DFT results

According to r²SCAN, SrRhGa$_2$ (R$\bar{3}$m) has a width of the energy range where the principal components of Re ε differ in sign of 0.60 eV and a ⟨ε$_2$^inter⟩ (800–2500 nm) of 27.
At the r²SCAN level, TiCuZn$_6$ (P4/mmm) shows a width of the energy range where the principal components of Re ε differ in sign of 0.00 eV and a ⟨ε$_2$^inter⟩ (800–2500 nm) of 32.